Simulation summary

PET-OMat-S (machine-learned potential) run on potassium niobium selenide K3NbSe4 in R3c finished: elastic constant C44 = 7.54 GPa, highest zone-centre vibration of the computed cell = 319.1 cm⁻¹, Poisson's ratio (Hill average) = 0.270, longitudinal speed of sound in a polycrystal = 2.772 km/s, transverse speed of sound in a polycrystal = 1.556 km/s, elastic Debye temperature = 159.2 K
PET-OMAD-S (machine-learned potential) run on Al5AsInP5 in R3 finished: elastic constant C44 = 32.17 GPa, highest zone-centre vibration of the computed cell = 431.3 cm⁻¹, energy of mixing from In6P5As and Al6P5As in the R3 structure = 4.709 meV/atom, Poisson's ratio (Hill average) = 0.290, Vickers hardness (empirical estimate) = 5.706 GPa, longitudinal speed of sound in a polycrystal = 6.442 km/s
bond-order (force field) run on ordered CdSe0.2Te0.8 in R3m finished: elastic constant C44 = 15.43 GPa, Poisson's ratio (Hill average) = 0.313, longitudinal speed of sound in a polycrystal = 3.247 km/s, transverse speed of sound in a polycrystal = 1.694 km/s, elastic Debye temperature = 176.5 K
PET-MAD-S 1.6+D3(BJ) (machine-learned potential) run on InGaSe2 in P63mc finished: elastic constant C44 = 8.88 GPa
MACE-MPA-0+D3(BJ) (machine-learned potential) run on BiSbSe2Te in R3m finished: elastic constant C44 = 19.31 GPa
PET-OMat-S+D3(BJ) (machine-learned potential) run on Ga2TeSe in P3m1 finished: elastic constant C44 = 10.58 GPa, Poisson's ratio (Hill average) = 0.246
DFT (PBEsol) run on intermetallic Ta2MoCo in Fm-3m finished: elastic constant C44 = 95.05 GPa, largest spin moment on one atom = 0.874 μB
SevenNet-l3i5 (machine-learned potential) run on indium aluminum oxide InAlO3 in R32 finished: elastic constant C44 = 77.78 GPa, highest zone-centre vibration of the computed cell = 671.8 cm⁻¹, Poisson's ratio (Hill average) = 0.307, longitudinal speed of sound in a polycrystal = 7.212 km/s, transverse speed of sound in a polycrystal = 3.804 km/s, elastic Debye temperature = 571.1 K
PBEsol+D3 run on KBiO3 in R-3 finished: elastic constant C44 = 19.82 GPa, highest zone-centre vibration of the computed cell = 541.8 cm⁻¹, Poisson's ratio (Hill average) = 0.320, longitudinal speed of sound in a polycrystal = 3.976 km/s, transverse speed of sound in a polycrystal = 2.046 km/s, elastic Debye temperature = 263.7 K
PET-OMAD-S (machine-learned potential) run on vanadium titanium tantalum carbide VTiTaC3 in I4mm finished: elastic constant C44 = 136.0 GPa
DFT (PBE) run on indium gallium oxide InGaO3 in R3m finished: elastic constant C44 = 79.28 GPa, Poisson's ratio (Hill average) = 0.315, longitudinal speed of sound in a polycrystal = 6.381 km/s, transverse speed of sound in a polycrystal = 3.316 km/s, elastic Debye temperature = 482.8 K
SevenNet-0 (machine-learned potential) run on C2SiTi in P63mc finished: elastic constant C44 = 62.62 GPa, Poisson's ratio (Hill average) = 0.342, longitudinal speed of sound in a polycrystal = 8.893 km/s, transverse speed of sound in a polycrystal = 4.359 km/s, elastic Debye temperature = 643.9 K
PET-OMAD-S (machine-learned potential) run on Be5Zr in P6/mmm finished: elastic constant C44 = 145.6 GPa, Poisson's ratio (Hill average) = 0.165, longitudinal speed of sound in a polycrystal = 8.136 km/s, transverse speed of sound in a polycrystal = 5.156 km/s, elastic Debye temperature = 777.4 K
PET-OMat-S (machine-learned potential) run on WMoN2 in P63/mmc finished: elastic constant C44 = 221.2 GPa
PET-MAD-S 1.6+D3(BJ) (machine-learned potential) run on In2TeSe in R3m finished: elastic constant C44 = 9.35 GPa, Poisson's ratio (Hill average) = 0.273
MACE-MPA-0 (machine-learned potential) run on C2IY3 in P-3m1 finished: elastic constant C44 = 27.69 GPa, Poisson's ratio (Hill average) = 0.273, longitudinal speed of sound in a polycrystal = 4.994 km/s, transverse speed of sound in a polycrystal = 2.791 km/s, elastic Debye temperature = 332.9 K
PET-OMat-S (machine-learned potential) run on ordered Sn0.2Si0.8C in R3m finished: elastic constant C44 = 130.8 GPa
PET-MAD-S 1.6 (machine-learned potential) run on ordered Al0.75In0.25 in I4/mmm finished: elastic constant C44 = 18.58 GPa, energy of mixing from In and Al in the I4/mmm structure = 142.1 meV/atom, Poisson's ratio (Hill average) = 0.417, longitudinal speed of sound in a polycrystal = 4.596 km/s, transverse speed of sound in a polycrystal = 1.737 km/s, elastic Debye temperature = 222.9 K
MACE-MPA-0 (machine-learned potential) run on YLuScAlO6 in R3 finished: elastic constant C44 = 78.35 GPa, highest zone-centre vibration of the computed cell = 634.3 cm⁻¹, energy of mixing from YLuSc2O6 and YLuAl2O6 in the R3 structure = -8.699 meV/atom, Poisson's ratio (Hill average) = 0.292, longitudinal speed of sound in a polycrystal = 6.680 km/s, transverse speed of sound in a polycrystal = 3.619 km/s
RPBE run on silver aluminum fluoride Ag2AlF5 in P4/mmm (remark: doubtful: the cell is unstable against strain in DFT) finished: elastic constant C44 = 0.81 GPa, Poisson's ratio (Hill average) = 0.401
MACE-MPA-0 (machine-learned potential) run on Cl2CsO6Rb in R3m finished: elastic constant C44 = 8.43 GPa, highest zone-centre vibration of the computed cell = 928.9 cm⁻¹, Poisson's ratio (Hill average) = 0.294, longitudinal speed of sound in a polycrystal = 2.709 km/s, transverse speed of sound in a polycrystal = 1.464 km/s, elastic Debye temperature = 176.2 K
PET-OMAD-S (machine-learned potential) run on Ge3SiSn2 in P3m1 finished: elastic constant C44 = 25.27 GPa
MACE-MPA-0+D3(BJ) (machine-learned potential) run on MgCdZnO3 in P3m1 finished: elastic constant C44 = 20.95 GPa, Poisson's ratio (Hill average) = 0.379, longitudinal speed of sound in a polycrystal = 5.395 km/s, transverse speed of sound in a polycrystal = 2.386 km/s, elastic Debye temperature = 337.2 K
MACE-MPA-0 (machine-learned potential) run on TiCoNiSi6 in P3m1 finished: elastic constant C44 = 76.02 GPa, Poisson's ratio (Hill average) = 0.302
PET-OMat-S (machine-learned potential) run on Ge6S3Se2Te in P3m1 finished: elastic constant C44 = 28.62 GPa, Poisson's ratio (Hill average) = 0.251
PET-OMat-S (machine-learned potential) run on Cd3S4TeZn2 in I-4m2 finished: elastic constant C44 = 23.84 GPa, highest zone-centre vibration of the computed cell = 282.5 cm⁻¹, energy of mixing from Zn5S4Te and Cd5S4Te in the I-4m2 structure = 14.31 meV/atom
DFT (PBEsol) run on PbSSnTe in R3m finished: elastic constant C44 = 49.16 GPa, Poisson's ratio (Hill average) = 0.262, longitudinal speed of sound in a polycrystal = 3.588 km/s, transverse speed of sound in a polycrystal = 2.039 km/s, elastic Debye temperature = 222.1 K
DFT (PBE) run on yttrium scandium nitride YScN2 in P4/nmm finished: elastic constant C44 = 134.6 GPa, Poisson's ratio (Hill average) = 0.196, longitudinal speed of sound in a polycrystal = 8.219 km/s, transverse speed of sound in a polycrystal = 5.057 km/s, elastic Debye temperature = 702.1 K
MACE-MPA-0 (machine-learned potential) run on indium gallium aluminum oxide In2GaAlO6 in R3 finished: elastic constant C44 = 72.90 GPa, highest zone-centre vibration of the computed cell = 628.1 cm⁻¹, energy of mixing from In3AlO6 and Ga3AlO6 in the R3 structure = 9.036 meV/atom, Poisson's ratio (Hill average) = 0.291, longitudinal speed of sound in a polycrystal = 6.582 km/s, transverse speed of sound in a polycrystal = 3.571 km/s
PBE+D3(BJ) run on tin lead iodide SnPb3I8 in P-3m1 finished: elastic constant C44 = 7.05 GPa, highest zone-centre vibration of the computed cell = 121.5 cm⁻¹, energy of mixing from PbI2 and SnI2 in the P-3m1 structure = 0.297 meV/atom, Poisson's ratio (Hill average) = 0.283
PET-OMat-S (machine-learned potential) run on BiLa2Sb in R-3m finished: elastic constant C44 = 38.36 GPa, Poisson's ratio (Hill average) = 0.281, longitudinal speed of sound in a polycrystal = 3.379 km/s, transverse speed of sound in a polycrystal = 1.863 km/s, elastic Debye temperature = 187.2 K
PET-OMAD-S (machine-learned potential) run on Cd2HgS2Te in P3m1 finished: elastic constant C44 = 11.23 GPa, Poisson's ratio (Hill average) = 0.377, longitudinal speed of sound in a polycrystal = 3.360 km/s, transverse speed of sound in a polycrystal = 1.491 km/s, elastic Debye temperature = 165.4 K